Computed values

With DFT (r2SCAN), we obtain for neutral V_Ta in Ta2Pd9Au in #123 (24-atom supercell, referenced to the pure elements) (remark: doubtful) a defect formation energy of 3.15 eV.
Calculations on neutral V_Al (next to 4 Al and 8 Mn) in Mn2AgAl3 in #123 (24-atom supercell, referenced to the pure elements) with SevenNet-l3i5 (machine-learned potential) yield a defect formation energy of 2.54 eV.
With DFT (LDA), we obtain for neutral V_N (next to 6 Hf) in Hf6TiN7 in #148 (28-atom supercell, referenced to the pure elements) (remark: doubtful: it includes the strain energy of another functional's geometry) a defect formation energy of 4.60 eV.
Calculations on a neutral Ca-on-Al antisite (5-fold site) in Ca2MgZn4Al3 in P-4m2 (30-atom cell, from the pure elements) with r2SCAN+D3(BJ)-ATM yield a defect formation energy of 1.25 eV.
With DFT (PBEsol), we obtain for neutral Cd_Te (next to 4 Cd) in Cd5HgSe4Te2 in #8 (36-atom supercell, referenced to the pure elements) a defect formation energy of 2.53 eV.
With hybrid DFT (HSE06), we obtain for neutral Hf_Sb in Hf5CuSb3 in #193 (36-atom supercell, referenced to the pure elements) (remark: doubtful: it includes the strain energy of another functional's geometry) a defect formation energy of 2.11 eV.
Calculations on neutral In_P (site 2 of 3) in In2PSb in #156 (36-atom supercell, referenced to the pure elements) with AM05 (remark: doubtful: it includes the strain energy of another functional's geometry) yield a defect formation energy of 1.79 eV.
With r2SCAN+D3(BJ)-ATM+SOC, we obtain for a neutral H interstitial in SrPd4Bi2 in I4/mcm (28-atom cell, from the pure elements) (remark: doubtful: it includes the strain energy of another functional's geometry) a defect formation energy of 0.42 eV.